We ran DFT-PBEsol on Ta$_2$RuAl (No. 71) and found that its volume per atom is 15.7 Å³ per atom.
We ran DFT-PBEsol on ZrNbMo$_2$Ge$_2$ (No. 99) and found that its volume per atom is 16.6 Å³ per atom.